At the r2SCAN meta-GGA level, Pd6Au3In2Sb (001) (Immm) (12.9 Å film) shows a nearest-neighbor distance averaged over all atoms of 2.740 Å, a distance between the top and bottom atomic planes of the slab of 11.12 Å and a smallest interatomic separation of 2.646 Å. At the r2SCAN meta-GGA level, the (001) surface of Cu5Zn6 (Immm) (11.3 Å film) shows a nearest-neighbor distance averaged over all atoms of 2.461 Å, a distance between the top and bottom atomic planes of the slab of 10.11 Å and a smallest interatomic separation of 2.444 Å. According to HSE06 hybrid DFT, Na5InS4 (001) (P21/m) (15.6 Å film) has a nearest-neighbor distance averaged over all atoms of 2.603 Å, a distance between the top and bottom atomic planes of the slab of 14.55 Å and a smallest interatomic separation of 2.458 Å. According to r2SCAN meta-GGA, AuAg8 (100) (I4/mmm) (8.6 Å film) has a nearest-neighbor distance averaged over all atoms of 2.826 Å, a distance between the top and bottom atomic planes of the slab of 7.044 Å and a smallest interatomic separation of 2.823 Å. According to GGA-PBEsol, Pt5NiCu4 (110) (P4/mmm) (3.8 Å film) has a nearest-neighbor distance averaged over all atoms of 2.558 Å, a distance between the top and bottom atomic planes of the slab of 1.972 Å and a smallest interatomic separation of 2.495 Å. At the r2SCAN meta-GGA level, Ni4ZnO5 (001) (Immm) (14.6 Å film) (remark: not the ground state) shows a nearest-neighbor distance averaged over all atoms of 2.051 Å, a distance between the top and bottom atomic planes of the slab of 13.22 Å and a smallest interatomic separation of 1.990 Å. At the r2SCAN meta-GGA level, Pd3CuZn (001) (Cmcm) (8.1 Å film) shows a nearest-neighbor distance averaged over all atoms of 2.551 Å, a distance between the top and bottom atomic planes of the slab of 6.154 Å and a smallest interatomic separation of 2.514 Å. According to r2SCAN meta-GGA, the (100) surface of Sr3Ga4 (Immm) (4.3 Å film) has a nearest-neighbor distance averaged over all atoms of 2.736 Å, a distance between the top and bottom atomic planes of the slab of 2.338 Å and a smallest interatomic separation of 2.355 Å. According to r2SCAN meta-GGA, Pt4B (0001) (R-3m) (10.5 Å film) has a nearest-neighbor distance averaged over all atoms of 2.285 Å, a distance between the top and bottom atomic planes of the slab of 8.252 Å and a smallest interatomic separation of 2.150 Å. According to r2SCAN meta-GGA, Ta6Fe7 (10-11) (R-3m) (8.2 Å film) has a nearest-neighbor distance averaged over all atoms of 2.564 Å, a distance between the top and bottom atomic planes of the slab of 7.742 Å and a smallest interatomic separation of 2.373 Å. At the GGA-PBEsol level, Fe2Co2Pd (101) (I4/mmm) (10.9 Å film) shows a nearest-neighbor distance averaged over all atoms of 2.384 Å, a distance between the top and bottom atomic planes of the slab of 9.912 Å and a smallest interatomic separation of 2.310 Å. According to r2SCAN meta-GGA, Y2NiP (110) (Amm2) (8.3 Å film) has a nearest-neighbor distance averaged over all atoms of 2.620 Å, a distance between the top and bottom atomic planes of the slab of 6.735 Å and a smallest interatomic separation of 2.432 Å. According to GGA-PBEsol, a (10-10)-oriented film of Ba7Sr4Ca (about 12 Å thick (on the ordered crystal's own axes), with Eu for the outermost Ba) (remark: doubtful: the cells may differ in a second way, such as a distortion that only some of them made, so their differences needn't come from the stated change) has a nearest-neighbor distance averaged over all atoms of 4.020 Å, a thickness d from the bottommost to the topmost atom of 8.847 Å and a nearest-neighbor distance between a substituted site and the rest of the film of 3.923 Å. According to GGA-PBEsol, a (100)-oriented film of Ti2ZnAl3 (about 8 Å thick (on the ordered crystal's own axes), with Ga for the outermost Al) has a nearest-neighbor distance averaged over all atoms of 2.689 Å, a thickness d from the bottommost to the topmost atom of 5.792 Å and a nearest-neighbor distance between a substituted site and the rest of the film of 2.654 Å. At the r2SCAN meta-GGA level, the (101) surface of Ti5In4Al (P4/mmm) (8.7 Å film) shows a nearest-neighbor distance averaged over all atoms of 2.790 Å, a distance between the top and bottom atomic planes of the slab of 7.885 Å and a smallest interatomic separation of 2.582 Å. According to HSE06 hybrid DFT, ordered Ga0.4Al0.6P (11-20) (R3m) (7.7 Å film) has a nearest-neighbor distance averaged over all atoms of 2.330 Å, a distance between the top and bottom atomic planes of the slab of 6.207 Å and a smallest interatomic separation of 2.315 Å. At the r2SCAN meta-GGA level, the (101) surface of MgAu5Cu4 (P4/mmm) (12.4 Å film) shows a nearest-neighbor distance averaged over all atoms of 2.632 Å, a distance between the top and bottom atomic planes of the slab of 11.61 Å and a smallest interatomic separation of 2.541 Å. According to r2SCAN meta-GGA, the (110) surface of Sc4TiN5 (I4/mmm) (8.8 Å film) has a nearest-neighbor distance averaged over all atoms of 2.146 Å, a distance between the top and bottom atomic planes of the slab of 6.693 Å and a smallest interatomic separation of 1.957 Å. At the HSE06 hybrid DFT level, K5AuI4 (110) (I4/mmm) (13.9 Å film) shows a nearest-neighbor distance averaged over all atoms of 3.492 Å, a distance between the top and bottom atomic planes of the slab of 10.79 Å and a smallest interatomic separation of 3.390 Å. According to r2SCAN meta-GGA, the (110) surface of NiB (I41/amd) (6.2 Å film) has a nearest-neighbor distance averaged over all atoms of 1.907 Å, a distance between the top and bottom atomic planes of the slab of 5.029 Å and a smallest interatomic separation of 1.742 Å. At the r2SCAN meta-GGA level, Sc6Sb5Se (010) (C2/m) (6.1 Å film) shows a nearest-neighbor distance averaged over all atoms of 2.810 Å, a distance between the top and bottom atomic planes of the slab of 4.453 Å and a smallest interatomic separation of 2.678 Å. According to HSE06 hybrid DFT, the (001) surface of CaCoF4 (I41/a) (5.5 Å film) has a nearest-neighbor distance averaged over all atoms of 1.983 Å, a distance between the top and bottom atomic planes of the slab of 4.593 Å and a smallest interatomic separation of 1.914 Å. At the GGA-PBEsol level, the (100) surface of Ag2AlBSe4 (I-4) (14.4 Å film) shows a nearest-neighbor distance averaged over all atoms of 2.237 Å, a distance between the top and bottom atomic planes of the slab of 13.88 Å and a smallest interatomic separation of 2.020 Å. At the r2SCAN meta-GGA level, the (100) surface of AgIn2AsSe2 (I-4m2) (4.3 Å film) shows a nearest-neighbor distance averaged over all atoms of 2.546 Å, a distance between the top and bottom atomic planes of the slab of 3.981 Å and a smallest interatomic separation of 2.489 Å.